Computed values

## Ge dangling bond with two Ge and one O back bonds near the Ge(001)/SiO₂ interface, 0.6 Å into the Ge from interface 1, total charge 0, reaction: Ge• + HCl → Ge-Cl + H
RPBE results
remark: one path at one site in one model; the released atom ends up bonded, not free; an end point may not be fully relaxed; may include a change elsewhere in the stack; the path dips below its start; not checked against measurements
energy of the reaction-path starting point relative to the neutral dangling bond and HCl at infinite separation: 1.56 eV